DFT results

monoclinic HfO2 (+1% biaxial strain in the (010) plane) was studied in HLE17, where its computed energy gap equals 4.41 eV. In experiments on unstrained HfO2 (monoclinic, P21/c), the band gap is 5.8 eV.
Within DFT (r2SCAN), HgZn5S6 (space group P3m1) is found to have a V/N of 20.5 Å^3/atom.
tetragonal ZrCoNiSi2 (space group I-4m2) was studied in DFT (r2SCAN), where its electronic DOS in a window of about ±0.2 eV centered on the Fermi energy equals 0.388 states/eV per atom, its spin polarization near the Fermi level equals 7.77 % and its maximum site-projected spin moment equals 0.984 Bohr magnetons.
HgZnSe2 (space group Pmc21) was studied in DFT (LDA), where its lowest zone-center optical phonon frequency (negative if imaginary) equals 24.53 cm^-1.
Within hybrid DFT (HSE06), tetragonal Mn2VAl3 (space group P4/mmm) is found to have an electronic DOS in a window of about ±0.2 eV centered on the Fermi energy of 0.278 states/eV per atom, a spin polarization near the Fermi level of -56.28 % and a maximum site-projected spin moment of 3.874 Bohr magnetons.
Within hybrid DFT (HSE06), trigonal Mg2HgZn5Te8 (space group P3m1) is found to have a crystal density of 5.357 g/cm3, an average nearest-neighbour interatomic distance of 2.696 Å, a unit-cell edge length a of 4.428 Å, a c-axis lattice parameter of 29.15 Å and a mean distance between the tellurium site and the 4 closest atoms of 2.720 Å.
LaOsSi3 (space group I4mm) (on the lattice of LaFeSi3) was studied in DFT (r2SCAN) (remark: without LO-TO splitting), where its highest phonon wavenumber at q = 0 (without LO–TO splitting) equals 429 cm^-1.
Within hybrid DFT (HSE06), tetragonal Ta3AgAu (space group I4mm) is found to have a computed energy gap of 0.00 eV.